{"compound": "Hf0.91Si0.09OxNy glass (N/(N+O) = 0.22)", "method": "r2SCAN+rVV10", "remark": "a learned potential made the glass", "vibrational specific heat (harmonic, T = 100 K) [J g⁻¹ K⁻¹]": 0.115, "vibrational specific heat (harmonic, T = 150 K) [J g⁻¹ K⁻¹]": 0.168, "vibrational specific heat (harmonic, T = 200 K) [J g⁻¹ K⁻¹]": 0.211, "vibrational specific heat (harmonic, T = 250 K) [J g⁻¹ K⁻¹]": 0.243, "vibrational specific heat (harmonic, T = 300 K) [J g⁻¹ K⁻¹]": 0.268, "vibrational specific heat (harmonic, T = 400 K) [J g⁻¹ K⁻¹]": 0.300}
{"compound": "amorphous Al56Hf34Ti10 oxide", "method": "r2SCAN+rVV10", "remark": "a learned potential made the glass; this method failed its lab check; its conductivities tend to be low", "AF thermal conductivity at 600 K [W/m·K]": 1.24}
{"compound": "Si0.76Sc0.24O1.88 glass", "method": "a learned potential", "volumetric mass density [g/cc]": 2.457, "number density of atoms [atoms/nm³]": 68.497, "average cation coordination number": 4.305}
{"compound": "N-Si glass (42.9 at.% Si, balance N)", "system": "S at the Si position (S_Si), site-averaged", "method": "DFT (r2SCAN)", "remark": "the same calculation in HSE06 failed its lab check in oxides; a learned potential made the glass", "ε(2+/1+) − Ev [eV]": 0.33, "ε(1+/0) − Ev [eV]": -0.13, "ε(0/1−) − Ev [eV]": 2.09, "ε(2+/0) − Ev [eV]": 0.10}
{"compound": "O0.625Al0.25Hf0.125 glass", "system": "Ca at the Al position (Ca_Al), site-averaged", "method": "hybrid DFT (HSE06)", "remark": "this method failed its lab check; a learned potential made the glass", "ε(0/1−) − Ev [eV]": 1.07, "Ec − ε(0/1−) [eV]": 4.66}
{"compound": "Si0.66Ti0.25Sr0.09O1.91 glass", "method": "r2SCAN+rVV10", "remark": "a learned potential made the glass", "⟨Z*⟩ of O [e]": -1.85, "⟨Z*⟩ of Si [e]": 3.47, "⟨Z*⟩ of Sr [e]": 2.50, "⟨Z*⟩ of Ti [e]": 4.07}
{"compound": "Zn0.5Ge0.3W0.2O1.7 glass", "method": "r2SCAN+rVV10", "remark": "a learned potential made the glass; this method failed its lab check; its conductivities tend to be low", "thermal conductivity (Allen-Feldman, 300 K) [W/m·K]": 0.606, "thermal diffusivity at 300 K [mm²/s]": 0.261}
{"compound": "amorphous Hf51Si49 oxynitride with 20% N", "method": "r2SCAN+rVV10", "remark": "a learned potential made the glass", "volumetric mass density [g/cc]": 6.136, "Young's modulus [GPa]": 123.854, "average cation coordination number": 5.047, "bond length (mean) [Å]": 1.940, "energy of formation [eV per atom]": -2.894}
{"compound": "Ta0.8Pb0.2O2.2 glass", "method": "r2SCAN+rVV10", "remark": "a learned potential made the glass; this method failed its lab check; its conductivities tend to be low", "thermal conductivity (Allen-Feldman, 300 K) [W/m·K]": 0.580, "thermal diffusivity at 300 K [mm²/s]": 0.274}
{"compound": "Al0.68Mg0.32OxNy glass (N/(N+O) = 0.17)", "method": "r2SCAN+rVV10", "remark": "a learned potential made the glass; this method failed its lab check; its conductivities tend to be low", "AF thermal conductivity at 600 K [W/m·K]": 1.77}
{"compound": "amorphous Sn77Zn23 oxide", "method": "r2SCAN+rVV10", "remark": "a learned potential made the glass", "vibrational specific heat (harmonic, T = 500 K) [J g⁻¹ K⁻¹]": 0.459, "vibrational specific heat (harmonic, T = 600 K) [J g⁻¹ K⁻¹]": 0.474}
{"compound": "C0.53Si0.47 glass (density 2.746 g/cm³)", "method": "r2SCAN+rVV10", "remark": "a learned potential made the glass; this method failed its lab check; its conductivities tend to be low", "AF thermal conductivity at 600 K [W/m·K]": 1.66}
{"compound": "B–N–H glass (46 at.% B, 27 at.% N and 27 at.% H, density 2.744 g/cm³)", "method": "r2SCAN+rVV10", "remark": "a learned potential made the glass; the glass is under strong stress", "vibrational specific heat (harmonic, T = 100 K) [J g⁻¹ K⁻¹]": 0.105, "vibrational specific heat (harmonic, T = 150 K) [J g⁻¹ K⁻¹]": 0.268, "vibrational specific heat (harmonic, T = 200 K) [J g⁻¹ K⁻¹]": 0.468, "vibrational specific heat (harmonic, T = 250 K) [J g⁻¹ K⁻¹]": 0.681, "vibrational specific heat (harmonic, T = 300 K) [J g⁻¹ K⁻¹]": 0.891, "vibrational specific heat (harmonic, T = 400 K) [J g⁻¹ K⁻¹]": 1.26}
{"compound": "Ge13Se50Te37 glass", "method": "r2SCAN+rVV10", "remark": "a learned potential made the glass", "static dielectric constant κ": 20.8}
{"compound": "As19Se47Te34 glass", "method": "r2SCAN+rVV10", "remark": "a learned potential made the glass", "vibrational specific heat (harmonic, T = 100 K) [J g⁻¹ K⁻¹]": 0.202, "vibrational specific heat (harmonic, T = 150 K) [J g⁻¹ K⁻¹]": 0.230, "vibrational specific heat (harmonic, T = 200 K) [J g⁻¹ K⁻¹]": 0.243, "vibrational specific heat (harmonic, T = 250 K) [J g⁻¹ K⁻¹]": 0.250, "vibrational specific heat (harmonic, T = 300 K) [J g⁻¹ K⁻¹]": 0.254, "vibrational specific heat (harmonic, T = 400 K) [J g⁻¹ K⁻¹]": 0.258}
{"compound": "Mg0.5Si0.5OxNy glass (N/(N+O) = 0.2)", "method": "r2SCAN+rVV10", "remark": "a learned potential made the glass", "volumetric mass density [g/cc]": 2.844, "Young's modulus [GPa]": 123.633, "average cation coordination number": 4.409, "bond length (mean) [Å]": 1.876, "energy of formation [eV per atom]": -2.582}